First-principles data

formula & system & functional & remark & result \\
\hline
reaction Ru(dmbd)(CO)* → Ru(CO)* + dmbd* on Ru/Si-terminated CsCl-type RuSi(110) & dmbd: 2,3-dimethylbutadiene & RPBE//rev-vdW-DF2 & this method puts whole depositions too far uphill & reaction energy E_rxn, non-interacting separate adsorbates 1.36 eV \\
β-Si₃N₄(0001) with mixed OH/NH termination (6.0 and 6.0 groups per nm², respectively) & reaction O-H* + Hf(NMe2)4 → O-Hf(NMe2)3* + HNMe2 (Hf(NMe2)4 = tetrakis(dimethylamido)hafnium), 1.50 nm² supercell & HSE06-D3(BJ)//r2SCAN+rVV10 & not checked against measurements; the slab has a lower form & reaction energy before product desorption, relative to the separated reactants -1.92 eV; energy of the separated products relative to the separated reactants -1.73 eV; product desorption energy 0.19 eV \\
bimolecular surface step on Al/Co-terminated CoAl(110) that takes Co(tmeda)Cl₂* + Al(C₂H₅)₃* to Co(tmeda)Cl* + Al(C₂H₅)₃Cl* & tmeda: tetramethylethylenediamine & r2SCAN+rVV10//rev-vdW-DF2 & this method puts whole depositions too far uphill; the energy of spin polarization is rev-vdW-DF2's; the slab's lower magnetic state isn't used & reaction energy E_rxn, non-interacting separate adsorbates -0.89 eV \\
reaction CN* → C* + N* on Mo/Si-terminated tetragonal MoSi2(110) & - & rev-vdW-DF2 & not checked against measurements & reaction energy E_rxn, non-interacting separate adsorbates -1.27 eV \\
the reaction Mo(CH3)Cl2* → Mo(CH3)Cl* + Cl* on Mo(110) & - & optB88-vdW//rev-vdW-DF2 & this method puts whole depositions too far uphill & reaction energy E_rxn, non-interacting separate adsorbates -0.86 eV \\
the reaction CH3N(CH3)CHC(CH2)O* + O* → CH3N(CH2)CHC(CH2)O* + OH* on Cu(111) & - & rev-vdW-DF2 & not checked against measurements & reaction energy E_rxn, non-interacting separate adsorbates -0.10 eV \\
the reaction COOH* → CO* + OH* on Ru(10-11) & - & RPBE//rev-vdW-DF2 & not checked against measurements & reaction energy E_rxn, non-interacting separate adsorbates -0.98 eV \\
OH-terminated amorphous Al₂O₃ (7.2 OH nm⁻²) & reaction BuPO3H2 → O2P(OH)Bu* + H* (by O-H scission; BuPO3H2 = butylphosphonic acid), 1.11 nm² supercell & ωB97M-V//r2SCAN+rVV10 & not checked against measurements; one patch of a glass that a learned potential made; other bonds change too; the slab has a lower form & ΔE_rxn (separated reactants → adsorbed products, surface annealed) -2.31 eV \\
clean NiAl(110) surface & reaction MoO2Cl2 → MoOCl2* + O*, 0.92 nm² supercell & r2SCAN+rVV10 & not checked against measurements; other bonds change too & reaction energy before product desorption, relative to the separated reactants -2.17 eV \\
the reaction cyclo[CH2CH2CHCHCH]* → CpH* + H* on Si-terminated C49-TiSi2(021) (axes a < c < b) & - & RPBE//rev-vdW-DF2 & not checked against measurements & reaction energy E_rxn, non-interacting separate adsorbates 0.17 eV \\
W(110) clean surface & reaction Br* + H* → HBr (ligand's removal by adsorbed hydrogen; following HBr → Br* + H*), 1.13 nm² surface cell & RPBE//r2SCAN+rVV10 & not checked against measurements & ΔE_rxn (separated products) 2.28 eV \\
low-cristobalite SiO₂(101) with 4.9 single silanol groups per square nanometre & reaction O-Sn(NMe2)3* + OH → O-Sn(NMe2)2(OH)* + NMe2 (ligand's substitution by a radical; following O-H* + Sn(NMe2)4 → O-Sn(NMe2)3* + HNMe2; the grafted Sn is bonded to one O of the surface), 1.63 nm² surface cell & RPBE//r2SCAN+rVV10 & not checked against measurements & overall reaction energy, from separated reactants to separated products -1.69 eV; reaction energy at the most stable site found, from separated reactants to separated products -1.75 eV; energy change from separated reactants to products still adsorbed on the surface -1.81 eV; E_des of the gaseous product 0.12 eV \\
the reaction CH3NH2* → CH3* + NH2* on Ni/Si-terminated NiSi(111) & - & RPBE//rev-vdW-DF2 & not checked against measurements & reaction energy E_rxn, non-interacting separate adsorbates -1.11 eV \\
m-HfO₂(1̄11) fluorinated to 18.3 F per nm² & etch step *HfF5 + *O + HF(g) + HF(g) → *HfF5-F + *O-H + HF(g) (HF splitting its H-F bond over HfF5 and O, with a second HF as the proton's relay), 1.31 nm² surface cell & HSE06-D3(BJ)//r2SCAN+rVV10 & not checked against measurements; other bonds change too; the product isn't quite the equation's; the surface is metastable, as it has a lower form & net reaction energy including product desorption, relative to the separated reactants 0.27 eV; reaction energy with products still adsorbed, relative to the separated reactants -0.14 eV; desorption energy (E_des) of the gas-phase product 0.41 eV \\
dissociation of adsorbed CH₃CCH into adsorbed CH₂CCH and H on the Al/Sc-terminated Al₃Sc(111) surface & - & rev-vdW-DF2 & not checked against measurements & reaction energy E_rxn, non-interacting separate adsorbates 0.27 eV \\
the reaction Si2H6* + Cl* → SiH3SiH2* + HCl* on Si-terminated NbSi2(10-12) & - & RPBE//rev-vdW-DF2 & not checked against measurements & reaction energy E_rxn, non-interacting separate adsorbates 0.57 eV \\
amorphous Si2N2O with 1.7 NH2, 3.4 OH and 3.4 NH per nm² & reaction NH2* + BuSH → SBu* + NH3 (BuSH = butanethiol), 1.18 nm² cell & r2SCAN+rVV10 & not checked against measurements; its edge-sharing tetrahedra may be unusually reactive; one patch of a glass that a learned potential made; the gaseous product is hardly bound there; the slab has a lower form & reaction energy before product desorption, relative to the separated reactants -0.31 eV \\
hydrogenated amorphous silicon carbonitride (a-SiCN:H, 39 at.% H, Si₃₆N₂₂C₂₈H₅₄ cell) & reaction Si-CH3 + HCl → Si-Cl + CH4 of one molecule with one Si-CH3 bond, lowest obtained in a survey of bonds of the same type & PBE0-D3(BJ) on r2SCAN+rVV10 geometries & the same calculation in r2SCAN+rVV10 missed its lab check on reaction energies; the glass is a bond-switching model & overall reaction energy from the separated molecule and glass to the reacted glass and gaseous by-product (negative if exothermic) -1.30 eV \\
OH-terminated amorphous Ta₂O₅ (4.7 OH nm⁻²) & reaction [C5H7O2]* + Ru(EtCp)2 → EtCp* + [C5H7O2]Ru(EtCp)* (Ru(EtCp)2 = bis(ethylcyclopentadienyl)ruthenium) at a full inhibitor layer of acetylacetone (enol) (bound by Hacac + OH* → C5H7O2* + H2O; 3.1 per nm²), less one molecule per cell,, 1.27 nm² supercell & optB88-vdW//r2SCAN+rVV10 & not checked against measurements; one patch of a glass that a learned potential made; the slab has a lower form & reaction energy before product desorption, relative to the separated reactants 1.50 eV \\
otherwise clean InP(110) & reaction C2H5* → H* + C2H4(g) (β-hydride elimination; the group's β H atom goes to a surface P atom that is bonded to its site) at two bonded surface atoms (In-C2H5 and bare P), 1.47 nm² cell & rev-vdW-DF2//r2SCAN+rVV10 & not checked against measurements; the reference surface relaxed to a lower form & ΔE_rxn (separated products) 0.58 eV; ΔE_rxn (adsorbed products, before desorption) 0.51 eV; E_des of the gaseous product 0.06 eV \\
Si(110) slab with the remaining surface sites capped by H atoms & reaction SiH2CH3* + H* → SiH2* + CH4(g) (elimination from an adsorbed fragment; the group's CH3 leaves with the other site's H) at two bonded surface atoms (Si-SiH2CH3 and Si-H), 1.25 nm² supercell & r2SCAN+rVV10 & not checked against measurements; the path's product lies well above the lowest & reaction energy (to the adsorbed products, before desorption) 2.20 eV \\
dissociation of adsorbed SiH₂F₂ into adsorbed SiH₂F and F on the Co/Si-terminated CoSi(100) surface & - & RPBE//rev-vdW-DF2 & not checked against measurements & reaction energy E_rxn, non-interacting separate adsorbates 0.23 eV \\
Si₂₇C₁₈O₄₅H₅₄ model of organosilicate glass (SiCOH) with a methyl-to-silicon ratio of 2:3 & reaction Si-O + CH3OH → Si-OCH3 + H-O of one molecule with one Si-O bond, at a typical Si–O–Si linkage of 139°, breaking bond 1.62 Å, target Si bonded to 4 O, leaving O to 2 Si & rev-vdW-DF2 on r2SCAN+rVV10 geometries & the same calculation in r2SCAN+rVV10 missed its lab check on reaction energies; the glass is a bond-switching model & energy of reaction from the separated gas molecule and glass, negative when energetically favored 0.18 eV \\
SiCl₂N(C(CH₃)(NCH(CH₃)₂))(CH(CH₃)₂)* → iPr-amd* + SiCl₂* on the Ni-terminated δ-Ni₂Si(100) surface (axes b < a < c) & iPr-amd: N,N'-diisopropylacetamidinate & rev-vdW-DF2 & not checked against measurements & reaction energy E_rxn, non-interacting separate adsorbates -0.16 eV \\